## non-crystalline La2Si2O7, reaction La-O + HCl → La-Cl + H-O of one molecule with one La-O bond, at one 2.16 Å bond picked for a low product, with the attacked La bonded to 6 O, and the leaving O to 3 La at angles of 127° and 138° to the bond, before the molecule comes
r2SCAN+rVV10 results
remark: a learned potential made the glass
partial charge of the attacked lanthanum from Bader analysis: 2.17 e
Bader charge of the leaving oxygen: -1.31 e